Calculated properties

r²SCAN on r²SCAN+rVV10 geometries predicts that a surface Ta atom (bonded to 4 N, and to O of the adsorbate; level with the adsorbate-free surface's top heavy atom) beside reacted O3 (split into 3 × O (on Ta)) on bare, distorted (100) surface of cubic TaN (surface coverage 0.65 nm⁻²) (remark: the thin slab distorts; the surface is metastable, as it has a lower form; other products may be lower) has a Bader charge of Ta (ground state) of 2.37 e and a Bader charge of Ta (with the core hole, counting its charge) of 2.05 e.